DFT results

Calculations on KRaAs (space group Pnma) with r²SCAN+rVV10 yield a ⟨V_Bader⟩(K) of 25.4 Å^3, a ⟨V_Bader⟩(Ra) of 40.6 Å^3 and a ⟨V_Bader⟩(As) of 58.7 Å^3.
Calculations on orthorhombic Mg2NiRhP2 (space group Ibam) with r²SCAN yield an orbital-resolved DOS at E_F for Ni 3d (eV⁻¹ per Ni atom) of 0.75, an orbital-resolved DOS at E_F for Rh 4d (eV⁻¹ per Rh atom) of 0.76 and an orbital-resolved DOS at E_F for P 3p (eV⁻¹ per P atom) of 0.48.
Calculations on tetragonal SrIrPtGa2 (space group P4/nmm) with r²SCAN yield a bulk elastic modulus of 113 GPa.
With r²SCAN, we obtain for rhombohedral YMg2Pd4In (space group R-3m) a reflectance (λ = 450 nm) of 42 %, a reflectance (λ = 550 nm) of 57 %, a reflectance (λ = 633 nm) of 66 % and a reflectance (λ = 650 nm) of 67 %.
Calculations on rhombohedral MnIn2TiO6 (space group R3) with r²SCAN+U yield a shear elastic modulus of 63.6 GPa, an elastic modulus (E) of 169 GPa, a Poisson ratio (ν) of 0.33, a crystal density of 6.01 g/cm³, a bulk modulus of 164 GPa and an elastic anisotropy index Aᵁ of 0.40.
Calculations on KAu4In2 (space group I4/mcm) with r²SCAN yield a hyperbolic window width of 0.00 eV and an average interband contribution to Im(ε) in the 800–2500 nm range of 30.
Calculations on Nb2V5Mo4 (space group P-1) with r²SCAN yield a mean atomic volume of 14.9 Å3/atom.
Calculations on KMnCl3 (space group P4/mbm) with r²SCAN + SOC yield a magnetic anisotropy constant K of 0.0077 MJ/m³ and a MAE of 0.0060 meV per magnetic atom.